{"compound": "SrHo2Te3", "space_group": "P63/mmc", "method": "r²SCAN", "remark": "4f levels left out", "theoretical energy band gap [eV]": 0.0}
{"compound": "Al2 O1", "space_group": "Fmmm", "method": "HSE06+D3", "theoretical energy band gap [eV]": 0.0}
{"compound": "NaMgBr3", "space_group": "Pnma", "method": "DD-RSH-CAM with spin-orbit coupling", "theoretical energy band gap [eV]": 6.4}
{"compound": "Ba12 Hf6 O36 Ti1 Zr5", "space_group": "C2/m", "method": "HSE", "theoretical energy band gap [eV]": 4.4}